Simulation summary

| crystal | space group | theory | remark | heat of formation [eV per atom] |
|---|---|---|---|---|
| PtSeO4 | I-4 | WC | doubtful: it includes the strain energy of another functional's geometry | -0.35 |